formula & space group & system & expt. & functional & remark & result \\
\hline
CdSiSb2 & I-42d & - & - & LC-ωPBE & - & calculated E$_{g}$ (direct) 5.078 eV \\
Cl$_{2}$Pb$_{2}$Te & P$\bar{3}$m1, no. 164 & - & - & TASK & - & direction-averaged hole mass m$_{h}$ (harmonic mean) 0.743 m_0 \\
CoNb$_{3}$ & Pm$\bar{3}$n, no. 223 & - & - & SCAN & - & density of electronic states g(E) within roughly 0.2 eV on either side of the Fermi level 0.711 states/eV per atom \\
CaCdBr2 & R-3m & - & - & DFT-r2SCAN & - & direction-averaged hole mass m$_{h}$ (harmonic mean) 0.854 m_0 \\
Al$_{4}$O$_{10}$SiZr & Amm2, no. 38 & - & - & MN15-L & doubtful & conduction-band effective mass 0.62 m_0 \\
ordered MoTe$_{0.5}$Se$_{1.5}$ & C2/m, no. 12 & - & - & MACE-MPA-0+D3(BJ) (machine-learned potential) & - & G$_{VRH}$ 29.56 GPa; VRH Young's modulus 75.10 GPa; maximum zone-centre vibrational frequency of the computational cell 320.8 cm^-1; Poisson's ratio (Voigt–Reuss–Hill average) 0.271 \\
epsilon-Ag3Sn & Pmmn & +1% biaxial strain in the (001) plane & unstrained Ag3Sn (Pmmn): band gap 0 eV (a metal, no gap) & DFT-HSE06 & - & calculated band gap E$_{g}$ 0.00 eV \\
N$_{4}$TeZn$_{3}$ & I$\bar{4}$2m, no. 121 & - & - & PET-OMat-S (machine-learned potential) & - & atomic volume 13.0 Å3/atom \\